ZnGaInO4 in No. 10, tungsten–vacancy defect pair (W_In–V_Ga), Ga and Zn ordered in rows, charge +1, spin 1/2, on the In site with 6 O at a mean 2.19 Å, about C1 symmetry, nucleus: O with 2 Ga at 1.90 to 1.91 Å and 1 Zn at 2.00 Å, 2.61 Å from the atom with the most spin by PBEsol on HSE06 geometries (remark: not fully relaxed) => isotropic part of the ¹⁷O hyperfine tensor -1.95 MHz, ¹⁷O axial hyperfine parameter b with A∥ = a + 2b -7.89 MHz, eQV_zz/h at the ¹⁷O nucleus 4.34 MHz, Voronoi spin population of the atom 0.046 electrons
bare TiN(100), reaction MoCl5 → MoCl4* + Cl* at a full inhibitor layer of bis(dimethylamino)dimethylsilane (bound by SiMe2(NMe2)2 → SiC4H12N* + C2H6N*; 1.1 per nm²), 1.78 nm² cell by optB88-vdW//r2SCAN+rVV10 (remark: not checked against measurements; other bonds change too) => final-state energy with products adsorbed, relative to reactants at infinite separation -4.01 eV
gas-phase dissociative ionization e⁻ + MoCl3(OiPr) → MoCl3⁺ + OiPr + 2 e⁻ by PBE0-D3(BJ)//ωB97X-D3(BJ) (remark: not checked against measurements) => 0 K thermochemical limit for the reaction 12.31 eV
gaseous SiMe(CF3)⁺, doublet, cation of: methyl(trifluoromethyl)silicon by ωB97X-D3(BJ) => shortest Si–C bond length (central atom to ligand) 1.825 Å, maximum centre-to-ligand Si–C distance 1.974 Å, angle C-Si-C 114 degrees
non-crystalline Si3N4 with 4.3 surface NH2 and 4.3 surface NH per square nanometer, reaction [C2H3O2]* + Mo(CO)6 → [C2H3O2]Mo(CO)5* + CO at a full inhibitor layer of acetic acid (bound by AcOH + NH2* → C2H3O2* + NH3; 4.3 per nm²), 1.16 nm² periodic slab, gas held at 10 Pa by transition-state theory on HSE06-D3(BJ)//r2SCAN+rVV10 (remark: not checked against measurements; its edge-sharing tetrahedra may be unusually reactive; one patch of a glass that a learned potential made; the slab has a lower form; with estimated vibrations) => base-10 logarithm of the per-site net rate in s⁻¹ at 150 °C, assuming no competing reactions -10.4, base-10 logarithm of the per-site net rate in s⁻¹ at 250 °C, assuming no competing reactions -8.5, base-10 logarithm of the per-site net rate in s⁻¹ at 350 °C, assuming no competing reactions -7.2
the aqueous oxidation of the Si-Si bond of Si(OSiH3)2(SiH3)-SiH3 (a cluster model of silicon under its native oxide) by HO2⁻, 3 further explicit waters, etchant at 1 mol/L, multistep oxidation by r2SCAN-D4/SMD//B3LYP-D4 (remark: this method missed its lab check; no saddle was found, so a constrained structure stands in for it) => Gibbs free energy of the first transition state (Si-O bond formation) relative to the separated reactants at 25 °C 22.5 kJ/mol
a shorted capacitor of tetragonal (P4mm) PbTiO3 (001) between Pt(001) electrodes, 9 cation planes thick, ending in PbO, fcc Pt strained to fit the film, abrupt single-domain model by r2SCAN+rVV10 (remark: this method missed its lab check; the film is so thin that its interfaces distort its middle; includes any change in the interface's bonding) => switching-induced shift of the electron injection barrier (P away from minus toward the electrode) 0.26 eV, switching-induced shift of the electron injection barrier, extrapolated to a thick film (P away from minus toward the electrode) 0.29 eV, effective screening length 0.014 Å
wurtzite AlN with La on 16.7% of the cation sites, with the dopants filling whole columns along c, stress-free, Al40La8N48 cell, single domain by PBEsol (remark: not checked against measurements) => e33 1.02 C/m², e31 -0.54 C/m², e15 -0.57 C/m², e31,f piezoelectric coefficient of a substrate-clamped film -0.82 C/m²
amorphous hydrogenated silicon carbonitride (a-SiCN:H) containing 39 at.% hydrogen (Si36N22C28H54 model), reaction Si-C + HF → Si-F + H-C of one molecule with one Si-C bond, one representative bond, r = 1.85 Å, attacked atom Si (neighbors H ×1, N ×1, C ×2), leaving atom C (neighbors H ×1, Si ×3, angles to the bond 106°/110°/116°) by r2SCAN on r2SCAN+rVV10 geometries (remark: not checked against measurements; the glass is a bond-switching model) => pre-reactive complex energy relative to the separated reactants (free molecule and empty glass) -0.57 eV
pristine Ir(111), surface Ir atom (bonded to 9 Ir, and to Ga of the adsorbate; level with the adsorbate-free surface's top heavy atom; one of 3 alike) beside reacted GaMe3 (split into CH3Ga (on Ir) and 2 × CH3 (on Ir)), surface coverage 0.98 nm⁻² by r2SCAN+rVV10 (remark: other products may be lower) => lower end of the Ir–Ir bond-length range 2.66 Å, longest Ir–Ir bond 2.78 Å, surface–adsorbate Ir–Ga bond length 2.52 Å
gaseous SnCl3(OEt)⁺, doublet, cation of: trichloro(ethoxo)tin by ωB97X-D3(BJ) (remark: the ion is at best metastable) => charge on the Sn atom from Hirshfeld population analysis (HPA) 0.70 e, minimum Hirshfeld atomic charge q(Cl) -0.05 e, highest net charge on an individual chlorine atom from Hirshfeld population analysis -0.03 e, Hirshfeld charge on the ethoxy ligand 0.42 e, Sn Hirshfeld spin population 0.01, least positive Hirshfeld spin population of any chlorine atom 0.00
SiBrI3 on the Si-terminated (10-12) surface of TaSi2 by detailed balance with unit sticking on rev-vdW-DF2 (remark: this method missed its lab check on binding energies; some starts fell apart, so it may be short-lived) => base-10 logarithm of the desorption rate constant in s⁻¹ at 200 °C 9.9, base-10 logarithm of the desorption rate constant in s⁻¹ at 300 °C 11.1, base-10 logarithm of the desorption rate constant in s⁻¹ at 400 °C 11.9
Ir/Ge(100)-p(2×2) (single adatom, clean surface with buckled dimers) by r2SCAN+rVV10 (remark: this method missed its lab check on metal adatoms; a lower site may have been missed; the adatom is metastable, as it's lower once it enters or rearranges the surface) => adsorption energy referenced to the isolated gas-phase atom (negative if bound) -5.711 eV
ordered Hf0.5Zr0.5O2 in No. 7, silicon–oxygen defect pair (Si_Hf–O_i), polar orthorhombic phase, Hf and Zr in alternate (001) planes, charge -2, on the O site with 2 Hf at 2.04 to 2.13 Å and 1 Zr at 2.17 Å and the O site with 2 Zr at 2.03 to 2.16 Å and 1 Hf at 2.13 Å, atom: Hf with 8 O at 2.05 to 2.34 Å, 2.2 Å from the defect by PBEsol ΔSCF on r2SCAN geometries (remark: such values missed their lab check, which had only other elements; the frozen core may make Hf's shifts 10 to 20% too large) => Hf 4f core-level shift relative to the perfect crystal -0.43 eV
pseudomorphic molybdenum on iridium (110), 3 ML coverage by r2SCAN+rVV10 => Φ 4.13 eV, nearest-neighbour distance between first-layer atoms and substrate Ir atoms 2.66 Å, Bader atomic charge averaged over the first layer 0.66 e, abs(ms) per atom in the topmost layer, Hirshfeld partitioning 0.00 μ_B, d-band center of the topmost atomic layer (EF = 0) -0.09 eV
the reactant complex of the gas-phase silylation NiCl2 + Si2H6 → Ni(SiH3)Cl + SiH3Cl, triplet by r2SCAN-D4//ωB97X-D3(BJ) (remark: not checked against measurements) => 298 K enthalpy referenced to the isolated reactants -40.9 kJ/mol
OH-terminated amorphous SiO2 (4.1 OH nm⁻²), reaction [CH3O3S]* + MoO2Cl2 → Cl* + [CH3O3S]MoO2Cl at a full inhibitor layer of methanesulfonic acid (bound by MeSO3H + OH* → CH3SO3* + H2O; 3.4 per nm²), less one molecule per cell,, 1.45 nm² periodic slab, gas held at 10 Pa by transition-state theory on rev-vdW-DF2//r2SCAN+rVV10 (remark: not checked against measurements; one patch of a glass that a learned potential made; the slab has a lower form; with estimated vibrations) => base-10 logarithm of the per-site net rate in s⁻¹ at 250 °C, assuming no competing reactions -10.3, base-10 logarithm of the per-site net rate in s⁻¹ at 400 °C, assuming no competing reactions -8.2, base-10 logarithm of the per-site net rate in s⁻¹ at 550 °C, assuming no competing reactions -6.9
bare Ru(0001) surface, reaction Hf(NO3)4 → HfN4O12* (with its ring open) at a full inhibitor layer of aniline (bound by aniline → C6H6N* + ½ H2; 1.9 per nm²), less one molecule per cell,, 1.57 nm² periodic slab, gas held at 10 Pa by transition-state theory on optB88-vdW//r2SCAN+rVV10 (remark: not checked against measurements; from a constrained structure, not a true saddle; other bonds change too; with estimated vibrations) => log10 of the backward rate constant (s⁻¹) at 250 °C -19.8
Pt in Fm-3m, Cl migration by the interstitial mechanism, under 1 bar of Cl2, as if the solution stayed dilute and no compound formed by r2SCAN + harmonic transition-state theory (remark: not checked against measurements; run without spin, though r2SCAN would give the crystal moments; the small cell strains the interstitial, raising its energy; the small cell strains the saddle, raising its energy) => log10 permeability in atoms/(m·s) at 100 °C -67.4, log10 permeability in atoms/(m·s) at 400 °C -29.5, log10 permeability in atoms/(m·s) at 800 °C -11.8
bare Cu(111) versus amorphous SiO2 with 4.1 Si-CH3 per nm², initial uptake of HfCl4 with no inhibitor, precursor at 10 Pa by transition-state theory on optB88-vdW//r2SCAN+rVV10 (no better than guessing on published processes) (remark: r2SCAN+rVV10 missed its lab check on sticking probabilities; first steps on ideal surfaces, not a film's selectivity; one patch of a glass that a learned potential made; the limits are for a further step that takes 1 s or no time; the slab may have a lower form; this approach missed its lab check on selectivity) => lower limit of log10 of the uptake rate on Cu(111) over that on methylated SiO2 (150 °C) 7.5, lower limit of log10 of the uptake rate on Cu(111) over that on methylated SiO2 (250 °C) 3.7, lower limit of log10 of the uptake rate on Cu(111) over that on methylated SiO2 (350 °C) 1.1, upper limit of log10 of the uptake rate on Cu(111) over that on methylated SiO2 (150 °C) 15.5, upper limit of log10 of the uptake rate on Cu(111) over that on methylated SiO2 (250 °C) 13.3, upper limit of log10 of the uptake rate on Cu(111) over that on methylated SiO2 (350 °C) 11.7
second intermediate in the aqueous cleavage of the Si-O bond of Si(OH)F2-OSiH3 (a cluster model of SiO2) by F⁻ with NH4⁺, 3 further explicit waters, etchant at 1 mol/L, its parts already together, associative path; at this point: adduct by B3LYP-D4/C-PCM => Si–O_LG distance (LG: leaving group) 1.749 Å
polar orthorhombic (Pca21) HfO2 with Ti on 6.25% of the cation sites, (111) film, +2% biaxial strain, Hf30Ti2O64 SQS cell, homogeneous polarization switching via Pbcm with O crossing the cation planes by LDA (remark: not checked against measurements) => barrier height for polarization switching 171.1 meV per formula unit, relative energy of the reversed state (initial state = 0, dopants not redistributed) 3.1 meV per formula unit, Psp (half the switching charge along c) 71.4 μC/cm²
beta-SiC, hafnium substituting for carbon (Hf_C), q = +2, Hf relaxed off-site to a vacancy–interstitial-like geometry, no electron–phonon scattering, defect density 1e20 cm⁻³ by PBEsol (partly with r2SCAN force constants) + T-matrix and Boltzmann transport (remark: the same calculation in r2SCAN missed its lab check on dopants that give free carriers; the defect's scattering is probably a little low; from a small supercell, whose images affect the defect strongly) => average rate of phonon scattering by defects at 2 THz 5.8 ns⁻¹, average rate of phonon scattering by defects at 3 THz 120 ns⁻¹, average rate of phonon scattering by defects at 4 THz 680 ns⁻¹, average rate of phonon scattering by defects at 6 THz 280 ns⁻¹, average rate of phonon scattering by defects at 8 THz 210 ns⁻¹, average rate of phonon scattering by defects at 12 THz 240 ns⁻¹
anatase TiO2 in I41/amd, Fe on Ti's site, charge +1, spin 3/2, about D2d symmetry, nucleus: O with 1 Fe at 1.85 Å and 2 Ti at 1.98 Å, 1.85 Å from the atom with the most spin, mean of 2 alike by DD-PBE0 on HSE06 geometries (remark: a lower, rearranged state exists) => isotropic part of the ¹⁷O hyperfine tensor -3.73 MHz, ¹⁷O axial hyperfine parameter b with A∥ = a + 2b -6.94 MHz, eQV_zz/h at the ¹⁷O nucleus -4.46 MHz, Voronoi spin population of the atom 0.049 electrons